Calculated properties

We ran r²SCAN on BaZrO3 (Pm-3m) (cubic perovskite, [111] uniaxial-stress tensile loading, transverse and shear stresses relaxed) (remark: past the first instability in r2SCAN) and found that its distance between the Ba-O neighbours that the load stretches most (at 52.5% tensile strain) is 4.031 Å, its distance between the Ba-O neighbours that the load stretches most (at 55% tensile strain) is 4.086 Å and its distance between the Ba-O neighbours that the load stretches most (at 57.5% tensile strain) is 4.141 Å.